Computed values

crystal & method & remark & defect segregation energy, E$_{seg}$, from the CuAl$_2$ bulk to the boundary (negative for attraction) [eV] \\
\hline
diffusion of the pair of substitutional Co and a vacancy on Cu sites along the (112)[1-10] symmetric tilt grain boundary in θ-CuAl2 & RPBE & not checked against measurements & -1.06 \\